Compound	System	Theory	Ge–H distance to the leaving group [Å]	Imaginary frequency (absolute value) [cm^-1]	Ge-O distance (forming bond) [Å]	Attack angle relative to the bond to the leaving group [degrees]
transition state in the aqueous oxidation of the Ge-H bond of Ge(GeH3)3-H (a cluster model of germanium) by peracetic acid with HF	3 further explicit waters, etchant at 1 mol/L, its parts already together, one-step oxidation; at this point: Ge-O forms, H-O forms, Ge-H breaks and O-O breaks	B3LYP-D4/C-PCM	1.629	761	3.024	8